Computed values

When Ho2Pd2Pb [P4/mbm] is calculated with r2SCAN meta-GGA, the 11 component of the elastic stiffness tensor in Voigt notation is 138 GPa, the 12 component of the elastic stiffness tensor in Voigt notation is 72.0 GPa, the 13 component of the elastic stiffness tensor in Voigt notation is 74.4 GPa, the 33 component of the elastic stiffness tensor in Voigt notation is 124 GPa, the 44 component of the elastic stiffness tensor in Voigt notation is 35.4 GPa and the 66 component of the elastic stiffness tensor in Voigt notation is 33.3 GPa. When monoclinic perovskite bismuth manganite [C2/c, monoclinic] is calculated with r²SCAN+U, the 46 component of the elastic stiffness tensor in Voigt notation is 1.2 GPa.